Simulation summary

- Ga4AlPAs4 (Cm), +0.75% biaxial strain in the (001) plane: PET-OMat-S+D3(BJ) (machine-learned potential) energy relative to the unstrained cell 1.075 meV/atom, mean in-plane stress, positive in tension 0.981 GPa
- tetragonal Cd2Cl7K3 (I4/mmm), -0.75% biaxial strain in the (100) plane: PBE mean electron effective mass 0.44 electron masses